1. Mg2Al4Si5O18 (Cccm), Mg vacancy, in the growth that favours it most: r2SCAN with HSE06 band edges (remark: further charges may be stable) ΔE_f(q = +2) with the Fermi energy at the VBM 6.44 eV, ΔE_f(q = -1) with the Fermi energy at the VBM 5.93 eV, ΔE_f(q = -2) with the Fermi energy at the VBM 9.01 eV